DFT results

r2SCAN run on Zr5TaGe4 in P4/m, In on the Ge site, site fraction 1/12 finished: substitution energy = 1.86 eV
PBEsol run on Sr2Zn2As3 in C2/m, Hg on the Zn site (site 1 of 2), site fraction 1/12 finished: substitution energy = 0.54 eV
optB86b-vdW run on In2Ga6P7As in R3m, Sn on the Ga site (site 5 of 6), site fraction 1/18 (remark: doubtful: it includes the strain energy of another functional's geometry) finished: substitution energy = 1.50 eV
MACE-MPA-0 (machine-learned potential) run on Ni6HfGe4 in P-6m2, Fe on the Ni site (11-fold site), site fraction 1/18 finished: substitution energy = 0.44 eV
LDA run on MgIrP in P21/c, Pt on the Ir site, site fraction 1/8 (remark: doubtful: it includes the strain energy of another functional's geometry) finished: substitution energy = 0.01 eV
SOGGA run on H6AlO4I in C2/c, S on the I site, site fraction 1/4 (remark: doubtful: it includes the strain energy of another functional's geometry) finished: substitution energy = 2.71 eV
LDA run on Ti2Ru3IrAl2 in P4/mmm, Co substituting for Ru (next to 4 Al and 4 Ti), 1 in 12 (remark: doubtful: it includes the strain energy of another functional's geometry) finished: substitution energy = 0.22 eV
PBEsol run on Mg8LaZn4 in I4/mmm, Al on the Zn site (site 1 of 2), site fraction 1/16 finished: substitution energy = 0.02 eV
HSE06 run on HP3-silicon disulfide, Ni on the Si site, site fraction 1/8 (remark: doubtful: it includes the strain energy of another functional's geometry) finished: substitution energy = 3.31 eV
PBEsol run on Al6Ge5 in R-3c, Co on the Al site, site fraction 1/24 finished: substitution energy = 0.85 eV
PET-OMat-S (machine-learned potential) run on chalcopyrite copper indium telluride, Zr on the In site, site fraction 1/10 finished: substitution energy = -0.13 eV
BEEF-vdW run on Ga4PAs3 in P-4m2, Ge substituting for P, 1 in 4 (remark: doubtful: it includes the strain energy of another functional's geometry) finished: substitution energy = 1.32 eV
PET-OMAD-S+D3(BJ) (machine-learned potential) run on Cu2CdO4 in I41/a, Al on the Cd site, site fraction 1/4 finished: substitution energy = -3.90 eV
HSE06 run on Ag3AsS4 (silver thioarsenate) in I-42m, Bi on the S site, site fraction 1/32 finished: substitution energy = 1.65 eV
PET-OMat-S (machine-learned potential) run on In6P5As in Pm, S substituting for P (site 2 of 5), 1 in 10 finished: substitution energy = -0.39 eV
optPBE-vdW run on VTiCN in R3m, P on the N site (next to 6 Ti), site fraction 1/8 (remark: doubtful: it includes the strain energy of another functional's geometry) finished: substitution energy = 4.07 eV
r2SCAN+SOC run on LiIrBi2O6 in R3, Ge on the Bi site (site 2 of 2), site fraction 1/6 (remark: doubtful: it includes the strain energy of another functional's geometry) finished: substitution energy = -0.52 eV
MS-B86bl run on Ti4AlSiC2 in P-6m2, Ta on the Ti site (site 1 of 2), site fraction 1/16 (remark: doubtful: it includes the strain energy of another functional's geometry) finished: substitution energy = 0.33 eV
r2SCAN run on chalcopyrite cadmium germanium phosphide in I-42d, Rh on the Cd site, site fraction 1/8 finished: substitution energy = 0.35 eV
vdW-DF2 run on ZnMnSiO5 in P-1, Fe substituting for Mn (site 1 of 2), 1 in 4 (remark: not the ground state; doubtful: it includes the strain energy of another functional's geometry) finished: substitution energy = 2.04 eV
PBEsol run on TiHf4NbC6 in P3m1, W on the Hf site (site 1 of 4), site fraction 1/16 (remark: doubtful) finished: substitution energy = 1.52 eV
optPBE-vdW run on NaScP2S6 in Fdd2, Hf on the Sc site, site fraction 1/4 (remark: doubtful: it includes the strain energy of another functional's geometry) finished: substitution energy = 1.84 eV
SevenNet-0 (machine-learned potential) run on MnPt4Pd3 in C2/m, Fe on the Pd site (next to 4 Mn and 8 Pt), site fraction 1/12 finished: substitution energy = 0.41 eV
PBEsol run on rock-salt indium nitride, Cl on the N site, site fraction 1/16 finished: substitution energy = 1.27 eV